Task: estimate the r²SCAN result for Pb_Ta at the unstable stacking fault along the 1/2[1-11] slip path on (110) in Ta (Im-3m) (remark: not checked against measurements).
Answer: E$_{seg}$ at the site nearest the fault plane, negative for binding -0.030 eV and change in fault energy per 1% of sites, estimated for a dilute random solid solution 12.1 mJ/m²

Q: What does r²SCAN give for interstitial F next to interstitial H in α-quartz SiO2 (P3221) (in its lowest form at each charge) (remark: the pair may not be bound; not checked against measurements)?
A: The lowest principal elastic dipole moment at charge -2 and E$_{F}$ = E$_{v}$ (positive sign: defect expands the lattice) is 1.4 eV, the median eigenvalue of P$_{ij}$ for q = -2 and E$_{F}$ = E$_{v}$ (positive = lattice expansion) is 4.2 eV and the elastic dipole tensor, max. principal value (q = -2, E$_{F}$ at VBM, > 0 for expansion) is 13.1 eV.

Q: What does r2SCAN+rVV10 give for one H2 molecule in phosphosilicate glass with one P to eight Si (modelled as Si32P4O74) (at one cell's lowest site, centred 3.02 Å from the nearest atom of the undisturbed glass, closest contact H to O 2.79 Å, at rest) (remark: the glass is a bond-switching model)?
A: The highest harmonic frequency from the guest-only partial Hessian is 4350 cm⁻¹, the guest harm. vib. freq. (2nd highest, glass fixed) is 250 cm⁻¹, the harmonic vibrational frequency of the guest's 3rd highest mode with the glass atoms frozen is 210 cm⁻¹, the 4th highest harmonic frequency of the guest (host atoms fixed) is 180 cm⁻¹, the 5th highest harmonic frequency of the guest (host atoms fixed) is 130 cm⁻¹ and the 6th highest harmonic frequency of the guest (host atoms fixed) is 120 cm⁻¹.

Q: What does ωB97M-V//ωB97X-D3(BJ) give for the gas-phase dissociation W(C2Me2)(CO)4⁺ → W(CO)4 + MeC≡CMe⁺ (C2Me2: 2-butyne) (remark: not checked against measurements)?
A: The ΔE of dissociation at 0 K is 4.60 eV.

Q: What does DD-PBE0 on HSE06 geometries give for sodium incorporated on the indium sublattice in bixbyite In$_{2}$O$_{3}$ (Ia-3) (charge -1, spin 1/2, on the In site with 6 O at a mean 2.18 Å, about C1 symmetry, nucleus: O with 3 In at 2.16 to 2.40 Å and 1 Na at 2.48 Å, with the most spin) (remark: this charge is never the stable one)?
A: The ¹⁷O A$_{iso}$ is -38.5 MHz, the ¹⁷O dipolar hyperfine coupling T (A∥ = a$_{iso}$ + 2T) is -122 MHz, the ¹⁷O NQCC is -14.0 MHz and the ∫(ρ↑ − ρ↓) dV over the atom's Voronoi cell is 0.824 electrons.

Task: estimate the r2SCAN + T-matrix and Boltzmann transport result for calcium incorporated on the silicon sublattice in 3C-SiC (q = -1, 1 unpaired spin, defect density 1e20 cm⁻³, RTA at 300 K without phonon-carrier scattering) (remark: this method missed its lab check on dopants that give free carriers; the defect's scattering is probably a little low; leaves out scattering by the defect's spin or reorientation; may not be converged in the phonon mesh).
Answer: phonon frequency at 50% thermal conductivity accumulation 2.1 THz and phonon MFP at 50% thermal conductivity accumulation 2400 nm

Q: What does rev-vdW-DF2 give for CH$_{3}$C(CH)OH on the (110) surface of molybdenum?
A: The d_O–H of the adsorbed species is 0.98 Å.

Task: estimate the ωB97M-V//ωB97X-D3(BJ) result for the pre-reaction complex of the gas-phase protolysis MoO$_{2}$Br$_{2}$ + CH$_{3}$OH → MoO$_{2}$(CH$_{3}$O)Br + HBr (S = 0) (remark: not checked against measurements).
Answer: enthalpy relative to the separated reactants at 298 K -46.7 kJ mol⁻¹

Task: estimate the ωB97X-D3(BJ) result for gaseous SeI4 (name: selenium tetraiodide).
Answer: length of the shortest bond between central Se and ligand I 2.479 Å, longest Se–I distance from the central atom to a ligand 2.718 Å, smallest I–Se–I valence angle 92 degrees and θ$_{max}$(I–Se–I) 173 degrees

Task: estimate the LAK on r2SCAN geometries result for Si$_{3}$Ge:P (host space group P-4m2, [P] = 7.5×10²⁰ cm⁻³, 2.08% of Si sites) (ordered alloy, periodic array of neutral dopants, site beside 4 Si, at the undoped r2SCAN lattice, site symmetry -42m, no spin-orbit coupling) (remark: not checked against measurements; another form is close in energy, and other methods may prefer it; the sampled k-points may miss some valleys).
Answer: E$_{F}$ − E$_{C}$ 0.315 eV

Task: estimate the RPBE//rev-vdW-DF2 result for RuO3 adsorbed on Al-terminated RuAl(100) precovered with 16.7 O per nm² (1.07 nm² cell) (remark: the same calculation in rev-vdW-DF2 missed its lab check on clean surfaces; the surface itself rearranges; the layer rearranges into a lower form than its reference; an adsorbed state may be short-lived; the layer has a lower arrangement that the search missed).
Answer: ΔE$_{ads}$ (negative for stable adsorption) -1.10 eV and ΔE$_{ads}$ relative to the clean surface (positive = weaker adsorption) 4.22 eV

Task: estimate the rev-vdW-DF2 result for Ru(Me-amd)(CO) adsorbed on Ru(10-15) (Me-amd: N,N'-dimethylacetamidinate).
Answer: q$_{Bader}$(ads) -0.48 e, ΔWF on adsorption, 1.35 nm² per adsorbate -0.81 eV and top harmonic vibrational frequency of the adsorbed species 3075 cm⁻¹

Q: What does GGA-PBEsol give for polar orthorhombic (Pca21) Hf0.5Zr0.5O2 with Y on 6.25% of the cation sites and compensating vacancies on 1.56% of the O sites ((111) film at -1% biaxial strain, one quasi-random Hf15Zr15Y2O63 cell, uniform polarization reversal through the tetragonal structure) (remark: not checked against measurements; probably an upper bound)?
A: The ΔE$_{sw}$ (switching barrier) is 47.7 meV per formula unit.

Q: What does r²SCAN give for a Ga atom (bonded to 4 O at 1.85 to 1.88 Å) in amorphous Ga-Zn oxide (Ga:Zn = 5:1) (defect-free, quenched sample 2) (remark: such values missed their lab check; a learned potential made the glass)?
A: The ⁷¹Ga C_Q is 14.6 MHz and the EFG asymmetry parameter η is 0.79.

Task: estimate the r²SCAN result for an O atom (bonded to 4 In; 3.25 Å from the defect) at interstitial H (charge -1; as H on metal; nearest metals Zn at 1.7 Å, In at 2.0 Å, Zn at 2.7 Å, In at 2.8 Å and In at 3.2 Å) in non-crystalline In-Zn oxide of metal composition In:Zn = 2:1 (remark: not checked against measurements; a learned potential made the glass; usually not the lowest form at this charge; without the cell's charged background, about 0.2 eV higher per unit of positive charge; with the core hole its sign may differ).
Answer: initial-state contribution to the O 1s binding energy shift from the average over O atoms in the defect-free film -0.14 eV and ΔE$_{B}$(O 1s, initial state) with respect to the same site in the defect-free cell 0.07 eV

Task: estimate the r2SCAN+rVV10 result for V_O near the a-HfO$_{2}$/1L-WSe$_{2}$ interface (2.0 Å into the amorphous HfO2 from interface 1, total charge 0, reaction: the O vacancy + H2 → 2 H on its cations) (remark: one path at one site in one model; the H2 is bound to the site; not checked against measurements).
Answer: final-state energy, E$_{FS}$, with the bare neutral site and H$_{2}$ in the gas phase as the energy zero -1.88 eV

Task: estimate the rev-vdW-DF2//r2SCAN+rVV10 result for the removal of one surface atom as AlF3(g) on initially bare α-Al2O3(0001), after replacing 5.1 O per nm² by 2 F each (1.37 nm² cell) (remark: not checked against measurements; an upper bound).
Answer: removal energy at the easiest site found, with any ligands taken from the surface 3.54 eV

Task: estimate the r2SCAN+rVV10 result for Zr-doped BaTiO$_{3}$ perovskite (3 Zr replacing Ti per 8 f.u.) (single SQS, zero stress, space group Cm, pseudocubic a ≤ b ≤ c) (remark: this method missed its lab check; the cell is polar, so this may be a frozen ferroelectric's response).
Answer: frequency of the a-polarised soft phonon 148 cm⁻¹, b-axis soft-mode frequency 125 cm⁻¹, soft-mode frequency (E ∥ c) 125 cm⁻¹, soft-mode share of the a-axis lattice permittivity 0.37, Δε$_{soft}$/ε$_{ion}$ along b 0.12 and fraction of the c-axis ionic permittivity due to the soft mode 0.12

Task: estimate the HSE06 on r2SCAN geometries result for an In atom (bonded to 6 O at 2.06 to 2.49 Å) in amorphous InGaZnO$_{4}$ quenched at 270 K/ps (undefected host, quenched structure no. 5) (remark: such values missed their lab check, which had only other elements; a learned potential made the glass).
Answer: C_Q(¹¹⁵In) -237 MHz

Task: estimate the r²SCAN result for hydrogen interstitial in a-Ga$_{2}$O$_{3}$ (q = -1, H–Ga = 1.72 and 1.75 Å, nearest O at 2.35 Å from H) (remark: a learned potential made the glass; this method's wavenumbers just missed their lab check).
Answer: highest H vibrational frequency in the harmonic approximation 1493 cm⁻¹ and Bader charge of H -0.50 e

Q: What does transition-state theory on rev-vdW-DF2//r2SCAN+rVV10 give for tricarbonyl(trimethylenemethane)ruthenium adsorbed on a full inhibitor layer of 3-hexyne (bound by hexyne + H* → C6H11*; 2.5 per nm²) on amorphous HfO2 with 6.7 OH per nm² (1.19 nm² cell) (remark: not checked against measurements; one patch of a glass that a learned potential made; with estimated vibrations)?
A: The lg(k$_{des}$/s⁻¹), molecular desorption, T = 150 °C is 12.2.

Task: estimate the rev-vdW-DF2 result for the reaction CH3NH* → CH2NH* + H* on Si-terminated TiSi(210) (axes b < c < a) (remark: this method missed its lab check).
Answer: forward activation barrier from the adsorbed reactant 0.93 eV

Q: What does RPBE//rev-vdW-DF2 give for the elementary step CoCl$_{2}$* + H* → CoCl* + HCl* on Al/Co-terminated CoAl(110) (remark: the program warned about an electronic state)?
A: The activation energy E$_{a}$ (reference: reactants adsorbed separately) is 1.59 eV.

Task: estimate the ωB97M-V//ωB97X-D3(BJ) result for gaseous GeHI (name: iodogermylene) (remark: not checked against measurements; probably a little low, as the bonds to iodine come out too short).
Answer: vertical electron affinity EA_v 1.32 eV and first VDE of the corresponding monoanion 1.59 eV

Q: What does r²SCAN give for an O atom (bonded to 3 In and 1 Zn; 3.80 Å from the defect) at interstitial H (charge +1; as a hydroxyl; nearest metals Zn at 2.4 Å, Zn at 2.6 Å, In at 2.6 Å, In at 2.8 Å and In at 3.0 Å) in non-crystalline In-Zn oxide of metal composition In:Zn = 1:1 (remark: not checked against measurements; a learned potential made the glass; without the cell's charged background, about 0.2 eV higher per unit of positive charge; with the core hole its sign may differ)?
A: The initial-state contribution to the O 1s binding energy shift from the average over O atoms in the defect-free film is 0.57 eV and the ΔE$_{B}$(O 1s, initial state) with respect to the same site in the defect-free cell is 0.12 eV.

Task: estimate the transition-state theory on r2SCAN+rVV10 result for a single Si atom adsorbed on Cu(100) (remark: this method missed its lab check on barriers).
Answer: adatom hop rate per path along the easy diffusion direction at 25 °C 0.00054 s⁻¹, adatom hop rate per path along the easy diffusion direction at 100 °C 0.94 s⁻¹, adatom hop rate per path along the easy diffusion direction at 250 °C 4700 s⁻¹ and adatom hop rate per path along the easy diffusion direction at 400 °C 520000 s⁻¹

Q: What does HSE give for a gallium vacancy defect in wurtzite GaN (P6$_{3}$mc) (charge 0, spin 3/2, about C3v symmetry, nucleus: Ga with 4 N at 1.94 to 1.96 Å, 4.93 Å from the atom with the most spin) (remark: the isotropic part lacks core polarization)?
A: The ⁶⁹Ga isotropic hyperfine coupling is -2.89 MHz and the b(⁶⁹Ga) (axial hf term, A∥ = a + 2b) is -0.05 MHz.

Q: What does r²SCAN give for an O atom (bonded to 1 In and 3 Zn; 3.58 Å from the defect) at an O vacancy holding one H (charge +1; as H on metal; the missing O was bonded to 2 In and 2 Zn; nearest metals Zn at 2.0 Å, Zn at 2.1 Å, In at 2.1 Å, In at 2.4 Å and Zn at 3.4 Å) in amorphous In-Zn oxide (In:Zn = 1:2) (remark: not checked against measurements; a learned potential made the glass; without the cell's charged background, about 0.2 eV higher per unit of positive charge; with the core hole its sign may differ)?
A: The initial-state contribution to the O 1s binding energy shift from the average over O atoms in the defect-free film is 0.58 eV and the ΔE$_{B}$(O 1s, initial state) with respect to the same site in the defect-free cell is 0.22 eV.

Task: estimate the LAK result for yttrium iridium germanide (YIrGe$_{2}$) (Immm) (relaxed using the r2SCAN functional, a the shortest axis and c the longest).
Answer: average Fermi velocity 5.65 ×10⁵ m/s

Q: What does RPBE//rev-vdW-DF2 give for the reaction Ni(CH3NC(CH3)NCH2)* → Ni* + CH3NC(CH3)NCH2* on Ni-terminated δ-Ni2Si(100) (axes b < a < c)?
A: The forward activation barrier from the adsorbed reactant is 0.23 eV.

Task: estimate the DD-RSH-CAM result for interstitial H in cubic SrTiO3 (Pm-3m) (remark: a lower state may be missing; this method missed its lab check).
Answer: most positive stable charge 1 e and q$_{min}$ (lowest stable charge state) 0.00 e

Q: What does r2SCAN + Boltzmann transport with a constant relaxation time give for Chevrel phase InMo6Se8 (R-3) (r2SCAN structure) (remark: this method missed its lab check on Hall coefficients for a constant mean free path; a component's sign depends on the scattering that is assumed)?
A: The ordinary low-field Hall coefficient R$_{H}$ for B ∥ a at 295 K (negative for electrons) is -11.1 ×10⁻¹⁰ m³/C, the R$_{H}$ (ordinary, B → 0, B ∥ c, T = 295 K, negative if electron-like) is -8.86 ×10⁻¹⁰ m³/C and the orientationally averaged weak-field ordinary Hall coefficient at 295 K is -10.3 ×10⁻¹⁰ m³/C.